Task: estimate the HISS result for Fe on Hf's site in monoclinic HfO2 in P21/c (net spin 4 μB at charge 0 and 5 μB at charge -1) (remark: the spin is unsure; the host also self-traps holes; such barriers missed their lab check, and real ones can be far lower).
Answer: classical hole trapping barrier from configuration-coordinate potential energy curves, defect charge -1 before capture 0.00 eV and Marcus barrier height for hole trapping at the defect with charge -1 0.01 eV